First-principles data

Calculations on Mn2CuAl3 (P4/mmm) with r2SCAN yield a formation enthalpy of -0.3 eV/atom.
Calculations on the Fe2HfSi2 (011) surface (Pbcm, No. 57) with r2SCAN yield a WF of 4.3 eV.
Calculations on AgGaSn2Bi4 (P21/m) with r2SCAN+rVV10 yield a density of 8.73 g/cm3, an energy above the convex hull of competing phases of 51 meV per atom, a crystal binding energy relative to isolated atoms of 2.87 eV/atom and a density of states at the Fermi level of 0.24 per eV per atom.
Calculations on Mn3Li (Fm-3m, No. 225) with r2SCAN yield a formation enthalpy of 0.1 eV/atom.
Calculations on Cu4VO4 (P21/c) with r2SCAN+U yield an average volume per atom of 11 Å³/atom.
Calculations on ZrAlScSe5 (Pmn21, No. 31) with r2SCAN+rVV10 yield a density of 4.38 g/cm3, an energy above the convex hull of competing phases of 40 meV per atom and a crystal binding energy relative to isolated atoms of 4.91 eV/atom.
Calculations on Al2Ca3As4 (C2/c, No. 15) with r2SCAN+rVV10 yield a formation enthalpy of -1.1 eV/atom.
With r2SCAN+rVV10, we obtain for Hg3CaAs6O18Br2 (P1, No. 1) a net spin moment of 0.0 μB/atom.